* the gas-phase dissociation TaCl5(AsH3)⁻ → TaCl4(AsH3) + Cl⁻: ωB97M-V//ωB97X-D3(BJ) (remark: not checked against measurements) 0 K dissociation energy 2.55 eV
* gas-phase dissociation (CH2SiH2)2⁺ → C2H7Si2 (SMILES [CH]1[SiH2]C[SiH2]1) + H⁺, parent molecule: 1,3-disilacyclobutane: ωB97M-V//ωB97X-D3(BJ) (remark: not checked against measurements) 0 K dissociation energy 8.50 eV
* the gas-phase dissociation TaO(NH2)2⁻ → Ta(NH2)2⁻ + O: ωB97M-V//ωB97X-D3(BJ) (remark: not checked against measurements) 0 K dissociation energy 8.64 eV
* dissociation of gaseous C$_6$HF$_5$⁺ into C$_6$F$_5$ and H⁺, parent molecule: pentafluorobenzene: ωB97M-V//ωB97X-D3(BJ) (remark: not checked against measurements) 0 K dissociation energy 9.14 eV
* the gas-phase dissociation IrCp(CO)(NH3)⁻ (in loosely held pieces) → Ir(CO)(NH3) + Cp⁻: ωB97M-V//ωB97X-D3(BJ) (remark: not checked against measurements) 0 K dissociation energy 1.48 eV
* gas-phase dissociation HfCl3(OSiMe3)⁻ → HfCl2(OSiMe3) + Cl⁻: ωB97M-V//ωB97X-D3(BJ) (remark: not checked against measurements) 0 K dissociation energy 2.46 eV
* gas-phase dissociation IrCp(thf)⁻ (in loosely held pieces) → Ir(thf)⁻ (as loosely held pieces) + Cp, thf: tetrahydrofuran: ωB97M-V//ωB97X-D3(BJ) (remark: not checked against measurements; a ground state's spin is unsure) 0 K dissociation energy 2.54 eV
* the gas-phase dissociation SiH2Br⁺ → SiH2⁺ + Br: ωB97M-V//ωB97X-D3(BJ) (remark: not checked against measurements) 0 K dissociation energy 4.21 eV